Simulation summary

crystal, symmetry, system, functional, remark, result
Ru3Mo2Nb, P-6m2, -, SOGGA11, -, calculated bandgap energy 0.00 eV
GaInFe4, P-3m1, 1 + 1 superlattice, HSE06 hybrid DFT, doubtful: it includes the strain energy of another functional's geometry, formation energy per atom 0.06 eV/atom
GeScBiS2Te2, Imm2, 3 + 3 superlattice, DFT (PBEsol), -, atomic volume 26.6 Å³/atom
NiCoMo2, Pmm2, -, r2SCAN meta-GGA, -, atomic volume 12.7 Å³/atom
InNi4Y, F-43m, -, DFT (PBEsol), -, calculated bandgap energy 0.00 eV
Mo2CrTiC2N2, P-3m1, 2 + 2 superlattice, PET-OMat-S (machine-learned potential), -, atomic volume 9.7 Å³/atom
InTi3, Pmmn, -, r2SCAN meta-GGA, -, D(E) averaged from about 0.4 eV below to about 0.4 eV above EF 0.977 states/eV per atom
Ca2Al4SnGe, Cmmm, -, PET-OMAD-S (machine-learned potential), -, polycrystalline shear modulus in the Voigt-Reuss-Hill approximation 35.09 GPa; Young's modulus (Voigt–Reuss–Hill average) 86.87 GPa; maximum zone-centre vibrational frequency of the computational cell 280.1 cm-1; VRH Poisson's ratio 0.238; aggregate compressional wave velocity VP 5.114 km s⁻¹; transverse sound velocity vt of the polycrystalline aggregate 3.000 km s⁻¹